First-principles data

infinite-layer SrCuO2 in P4/mmm, F substituting for O, 1 in 16 | r2SCAN+rVV10 | density of states within about 0.4 eV of the Fermi level: 0.164 states/eV per atom
Ta$_{6}$Mo$_{5}$Co intermetallic in #71 | HSE06 | density of states within about 0.4 eV of the Fermi level: 0.472 states/eV per atom
MgRh$_{2}$Al intermetallic in #123, point defect $\mathrm{Al_{Mg}}^{0}$, simulation box of 32 atoms | PBEsol | density of states within about 0.4 eV of the Fermi level: 0.289 states/eV per atom
B2 cobalt monoaluminide, point defect $\mathrm{B_{Al}}$, 12.5% B doping | WC (remark: doubtful: the k-mesh, or the interpolation on it, may be too coarse) | density of states within about 0.4 eV of the Fermi level: 0.499 states/eV per atom
Mo$_{2}$PtAl$_{9}$ intermetallic in #146, point defect $\mathrm{Zn_{Al}}$ (site 3 of 5), substituted fraction x = 1/36 | SOGGA | density of states within about 0.4 eV of the Fermi level: 0.408 states/eV per atom
Ag$_{4}$GaSn intermetallic in #12, point defect $\mathrm{B_{i}}^{0}$, simulation box of 24 atoms | PBEsol | density of states within about 0.4 eV of the Fermi level: 0.289 states/eV per atom
vanadium platinum sulfide (VPtS$_{4}$) in #12 | r2SCAN+D3(BJ) | density of states within about 0.4 eV of the Fermi level: 0.303 states/eV per atom | spin polarisation near the Fermi level: 59.39 % | largest spin moment on one atom: 1.161 μB
Zr$_{2}$Cu$_{2}$GeSiSb$_{2}$ in #115, point defect $\mathrm{Cu_{Zr}}^{0}$, simulation box of 32 atoms | HSE06 | density of states within about 0.4 eV of the Fermi level: 0.254 states/eV per atom
Ti3Ta2Nb2Ru7 in Pm, neutral Ti vacancy (site 3 of 3), 28-atom cell | HSE06 | density of states within about 0.4 eV of the Fermi level: 0.458 states/eV per atom
Ti$_{8}$Al$_{2}$C$_{3}$N$_{3}$ in #164 | LDA | density of states within about 0.4 eV of the Fermi level: 0.330 states/eV per atom
BaMgZn$_{2}$Ga$_{2}$ intermetallic in #164, point defect $\mathrm{Al_{Zn}}$, substituted fraction x = 1/18 | HSE12s | density of states within about 0.4 eV of the Fermi level: 0.400 states/eV per atom
Ba$_{4}$GeP in #70, point defect $\mathrm{V_{Ge}}^{0}$, simulation box of 24 atoms | HSE03 | density of states within about 0.4 eV of the Fermi level: 0.636 states/eV per atom
tantalum molybdenum niobium carbide (Ta$_{19}$MoNb$_{4}$C$_{12}$) in #156 | r2SCAN+D3(BJ)-ATM | density of states within about 0.4 eV of the Fermi level: 0.284 states/eV per atom
iron cobalt gallium carbide (Fe$_{2}$CoGaC) in #10 | PBEsol | density of states within about 0.4 eV of the Fermi level: 0.935 states/eV per atom | spin polarisation near the Fermi level: -32.84 % | largest spin moment on one atom: 0.929 μB
WH in P-3m1, Ta substituting for W, 1 in 18 | MS0 | density of states within about 0.4 eV of the Fermi level: 0.382 states/eV per atom
Sr3ScFe2O9 in P-3m1, Ba substituting for Sr (site 2 of 2), 1 in 9 | GAM | density of states within about 0.4 eV of the Fermi level: 0.280 states/eV per atom | spin polarisation near the Fermi level: 17.21 % | net spin moment of the cell: 21.14 μB | largest spin moment on one atom: 3.079 μB
Cu2SnTe3 in Cm, Na substituting for Sn, 1 in 5 | r²SCAN | density of states within about 0.4 eV of the Fermi level: 0.342 states/eV per atom
In$_{4}$S$_{2}$SeTe$_{3}$ in #44 | HSE06 | density of states within about 0.4 eV of the Fermi level: 0.259 states/eV per atom
TiRh3 in Pm-3m, Al substituting for Ti, 1 in 8 | r2SCAN+SOC | density of states within about 0.4 eV of the Fermi level: 0.833 states/eV per atom
Cu$_{7}$Sn intermetallic in #225, point defect $\mathrm{V_{Cu}}^{0}$ (next to 10 Cu and 2 Sn), simulation box of 32 atoms | PBEsol | density of states within about 0.4 eV of the Fermi level: 0.308 states/eV per atom
RuAsO$_{4}$ in #109, point defect $\mathrm{S_{O}}$ (next to 2 As and 1 Ru), substituted fraction x = 1/16 | AM05 | density of states within about 0.4 eV of the Fermi level: 0.398 states/eV per atom
scandium titanium nitride (Sc$_{5}$Ti$_{3}$N$_{8}$) in #166, point defect $\mathrm{Ta_{Sc}}$ (site 3 of 3), substituted fraction x = 1/10 | r²SCAN | density of states within about 0.4 eV of the Fermi level: 0.286 states/eV per atom
Hf3Zr2TiAg6 in Cmm2 | AM05 | density of states within about 0.4 eV of the Fermi level: 0.560 states/eV per atom
rhodium sulfide (Rh$_{3}$S$_{8}$) in #148 | TASK | density of states within about 0.4 eV of the Fermi level: 0.331 states/eV per atom